{"formula": "Zn3TeSe2", "sg": "Cc", "xc": "the study of doping limits (r2SCAN+rVV10, against HSE06's band edges)", "n-type doping limit (E_CBM − EF) [eV]": 0.103, "p-type dopability limit above the valence band edge [eV]": -0.41}
{"formula": "Ti2Pd9Tl", "sg": "P4/mmm", "xc": "r²SCAN", "modulus of rigidity (G) [GPa]": 73, "Young's modulus [GPa]": 192}
{"formula": "GeAs2Te4", "sg": "R-3m", "case": "Ge on As's site", "xc": "a hydrogen-like model (on r2SCAN+rVV10's band mass)", "remark": "a hydrogen-like estimate", "defect acceptor ionization energy EA − EV from DD-RSH-CAM [eV]": 0.00, "DD-RSH-CAM depth of the defect's deepest level from the nearer band edge [eV]": 0.00}
{"formula": "Hf3Ni4As4(10-1)", "sg": "Pm", "case": "non-spin-polarized", "xc": "r²SCAN", "specific surface energy [J/m^2]": 1.46}